DFT results

Q: What does PBEsol give for Al0.75Sc0.25N in the zinc blende structure with beryllium occupying 8.33% of the cation sites and oxygen 8.33% of the anion sites (zero external stress, random alloy modelled by one Al32Sc12Be4N44O4 SQS) (remark: not checked against measurements)?
A: The ΔE relative to wurtzite is 89.6 meV per formula unit.

Q: What does r2SCAN+rVV10 give for a single Co adatom on Ta(110) with Ga in a quarter of its top layer (remark: the added element's arrangement is assumed)?
A: The energy change upon incorporation by exchange with a surface atom is -0.428 eV.

Q: What does HSE06 ΔSCF on r2SCAN geometries give for an Ag_{Ga} center in gallium(III) nitride (charge -2, atom: N with 3 Ga at 1.86 to 1.87 Å and 1 Ag at 2.26 Å, 2.3 Å from the defect) (remark: such values missed their lab check)?
A: The binding-energy shift of the N 1s photoemission peak from its position in the defect-free material is -1.78 eV.

Task: estimate the PBEsol result for a single Mn adatom at a B step (with a triangular microfacet) of Ru(0001) (remark: the same calculation in r2SCAN+rVV10 missed its lab check on barriers; the search for paths was incomplete; a saddle lies slightly off the traced path).
Answer: E_d on the upper terrace (hop mechanism) 0.205 eV, hop barrier for an adatom attached at the step's foot, moving along the step 0.331 eV, E_a for step descent by hopping (initial state at the upper step edge) 0.665 eV, Ehrlich–Schwoebel barrier for hopping (step-descent saddle energy minus terrace saddle energy) 0.597 eV, step-edge exchange barrier for downward transport, referenced to the adatom at the upper edge 0.903 eV and Ehrlich–Schwoebel barrier for exchange (step-descent saddle energy minus terrace saddle energy) 0.834 eV

Q: What does HSE06 on r2SCAN geometries give for an O atom (bonded to 3 In and 1 Ga; 3.03 Å from the defect) at interstitial H (charge +1; as a hydroxyl; nearest metals In at 2.6 Å, In at 2.6 Å, In at 2.7 Å, In at 2.7 Å and In at 2.8 Å) in amorphous In-Ga-Zn oxide (In:Ga:Zn = 5:1:3) (remark: such values missed their lab check; a learned potential made the glass; the sign means little, as η is near 1)?
A: The C_Q(¹⁷O) is -1.97 MHz.

Q: What does transition-state theory with Eckart tunneling on ωB97M-V//ωB97X-D3(BJ) give for the gas-phase reaction Ru(EtCp)(dmpd) + Si(NH2)4 → Ru(EtCp)(NH2) + Si(NH2)3(CH(C(CH2)(CH3))2) (second reactant: a molecular model of an amino group; surface modeled: silicon nitride; dmpd: 2,4-dimethylpentadienyl) (remark: not checked against measurements; another of the model's groups binds in the highest saddle, which may lie too low)?
A: The decadic logarithm of the fraction of reactive collisions in the infinite-pressure limit at 100 °C is -37.7, the decadic logarithm of the fraction of reactive collisions in the infinite-pressure limit at 200 °C is -30.0, the decadic logarithm of the fraction of reactive collisions in the infinite-pressure limit at 300 °C is -26.1 and the decadic logarithm of the fraction of reactive collisions in the infinite-pressure limit at 400 °C is -23.3.

Task: estimate the PBEsol on HSE06 geometries result for interstitial H (charge 0; spin moment 1 μB; 1.5 Å into the amorphous SiO2 from the interface at the Si face (0001) of 4H-SiC; nearest its centre are H at 0.0 Å, C at 1.1 Å and H at 1.7 Å) in a stack of 4H-SiC with a nitrided SiO2 dielectric on its polar faces (remark: atoms' shifts narrowly missed their lab check; one small model of the interface; includes a wider rearrangement of the stack; atoms move off their sites).
Answer: defect-induced Si 2p BE shift in the initial-state approximation (one atom, 3.0 Å from the defect center) 0.25 eV, defect-induced O 1s BE shift in the initial-state approximation (one atom, 3.3 Å from the defect center) -0.11 eV, defect-induced O 1s BE shift in the initial-state approximation (one atom, 3.6 Å from the defect center) 0.00 eV, defect-induced ΔE_B(O 1s) (initial state, one atom 3.7 Å from the defect center, 3rd highest of 3 distinct values there) -0.07 eV, defect-induced O 1s BE shift without final-state effects (one atom 3.7 Å from the defect center, 2nd highest signed value of the 3 site types there) 0.02 eV and defect-induced O 1s BE shift without final-state effects (one atom 3.7 Å from the defect center, maximum signed value of the 3 site types there) 0.08 eV

Task: estimate the r2SCAN result for an O atom (bonded to 1 In and 3 Zn; 3.00 Å from the defect) at interstitial H (charge +1; as a hydroxyl; nearest metals Zn at 2.2 Å, Zn at 2.3 Å, Zn at 2.4 Å, Zn at 2.5 Å and Zn at 2.6 Å) in amorphous ternary oxide containing indium and zinc in a mole ratio of 1 to 5 (remark: not checked against measurements; a learned potential made the glass; without the cell's charged background, about 0.2 eV higher per unit of positive charge; with the core hole its sign may differ).
Answer: O 1s XPS binding energy shift (initial-state approximation) referenced to the mean of all O sites in the defect-free film 0.22 eV and ΔE_B(O 1s, initial state) with respect to the same site in the defect-free cell 0.23 eV